Simulation summary

HfMoPt4Si6 (space group Pm), Ge substituting for Si (next to 2 Hf, 2 Mo and 2 Pt), 1 in 12 by OFR2 → mean density of states in a window of roughly ±0.4 eV centred on E_F 0.286 states/eV per atom
orthorhombic Ag3GaAl2 (space group #59), neutral interstitial H (H_{i}), 24-site supercell by r2SCAN+D3(BJ)-ATM+SOC → mean density of states in a window of roughly ±0.4 eV centred on E_F 0.212 states/eV per atom
tetragonal Co2B (space group #140), P-on-B substitution (P_{B}), 25% P substitution by HSE06 → mean density of states in a window of roughly ±0.4 eV centred on E_F 0.255 states/eV per atom, spin polarisation in the vicinity of the Fermi level -13.43 %, total magnetization of the cell 12.65 μ_B, largest single-site spin moment (m_max) 1.725 μ_B
Hf2PdAg3 (space group P4mm), neutral Ag vacancy (next to 4 Ag, 5 Hf and 1 Pd), 24-atom cell by r2SCAN → mean density of states in a window of roughly ±0.4 eV centred on E_F 0.423 states/eV per atom
rhombohedral Hf2RuAl3 (space group #166), neutral Hf vacancy (V_{Hf}), 24-site supercell by r2SCAN → mean density of states in a window of roughly ±0.4 eV centred on E_F 0.655 states/eV per atom
tetragonal PdNi2Si2 (space group #127), neutral Si vacancy (V_{Si}), 30-site supercell by HISS → mean density of states in a window of roughly ±0.4 eV centred on E_F 0.198 states/eV per atom
orthorhombic Ca2ZnGa4Al3 (space group #21), Au-on-Ga substitution (Au_{Ga}) (site 2 of 3), 1 of 12 replaced by SG4 → mean density of states in a window of roughly ±0.4 eV centred on E_F 0.235 states/eV per atom
MgRh2Si (space group Fm-3m), neutral Si-on-Mg antisite, 32-atom cell by r2SCAN → mean density of states in a window of roughly ±0.4 eV centred on E_F 0.481 states/eV per atom
cubic MgRh2 (space group #227) by LAK → mean density of states in a window of roughly ±0.4 eV centred on E_F 0.886 states/eV per atom
hexagonal Co3Si (space group #194), Be-on-Si substitution (Be_{Si}), 1 of 6 replaced by r2SCAN+rVV10 (remark: doubtful: the cells may be in different spin or electronic states, so their differences needn't come from the stated change) → mean density of states in a window of roughly ±0.4 eV centred on E_F 0.911 states/eV per atom, total magnetization of the cell 24.17 μ_B
CaMnNiP2 (space group I-4m2), neutral Mn vacancy, 25-atom cell by LDA → mean density of states in a window of roughly ±0.4 eV centred on E_F 0.575 states/eV per atom
orthorhombic MoP2 (space group #36) by TPSS → mean density of states in a window of roughly ±0.4 eV centred on E_F 0.183 states/eV per atom
inverse Heusler Fe2CoGe, Mo-on-Co substitution (Mo_{Co}), 1 of 8 replaced by PBEsol → mean density of states in a window of roughly ±0.4 eV centred on E_F 0.685 states/eV per atom, spin polarisation in the vicinity of the Fermi level -5.75 %, total magnetization of the cell 37.42 μ_B, largest single-site spin moment (m_max) 2.669 μ_B
tetragonal BaPtGa3 (space group #107) by r2SCAN → mean density of states in a window of roughly ±0.4 eV centred on E_F 0.456 states/eV per atom
cubic Ba2MgBiO6 (space group #225) by PBEsol → mean density of states in a window of roughly ±0.4 eV centred on E_F 0.719 states/eV per atom
Pa3P4 (space group I-43d), Se substituting for P, 1 in 16 by OFR2 → mean density of states in a window of roughly ±0.4 eV centred on E_F 1.451 states/eV per atom
monoclinic In2SnGeTe4 (space group #10), Bi-on-Te substitution (Bi_{Te}) (next to 2 Ge, 3 In and 1 Sn), 12.5% Bi substitution by HSE12s+SOC → mean density of states in a window of roughly ±0.4 eV centred on E_F 0.372 states/eV per atom
In5Ga3Te8 (space group I4/mmm) by OFR2 → mean density of states in a window of roughly ±0.4 eV centred on E_F 0.413 states/eV per atom
tetragonal Pt2Ge (space group #139), Bi-on-Ge substitution (Bi_{Ge}), 1 of 8 replaced by HSE03 → mean density of states in a window of roughly ±0.4 eV centred on E_F 0.235 states/eV per atom
rhombohedral Ta3WO6 (space group #146), vanadium-on-Ta substitution (site 3 of 3), 1 of 12 replaced by r2SCAN+D3(BJ) (remark: doubtful: the cells may differ in a second way, such as a distortion that only some of them made, so their differences needn't come from the stated change) → mean density of states in a window of roughly ±0.4 eV centred on E_F 0.258 states/eV per atom
tetragonal Ta8Ir (space group #139), neutral Ta vacancy (V_{Ta}) (8-fold site), 27-site supercell by r2SCAN → mean density of states in a window of roughly ±0.4 eV centred on E_F 0.874 states/eV per atom
tetragonal Ta7W (space group #115) by PBEsol → mean density of states in a window of roughly ±0.4 eV centred on E_F 1.061 states/eV per atom, alloy formation energy referenced to the Pm-3n phases of tungsten and tantalum 6.333 meV atom⁻¹
Ru6CoCuAl8 (space group P4/mmm), neutral Ru vacancy (site 1 of 4), 32-atom cell by r2SCAN → mean density of states in a window of roughly ±0.4 eV centred on E_F 0.516 states/eV per atom
Fe7Co (space group I4/mmm), neutral Co vacancy, 32-atom cell by r2SCAN → mean density of states in a window of roughly ±0.4 eV centred on E_F 0.660 states/eV per atom, spin polarisation in the vicinity of the Fermi level -57.82 %, total magnetization of the cell 80.04 μ_B, largest single-site spin moment (m_max) 2.886 μ_B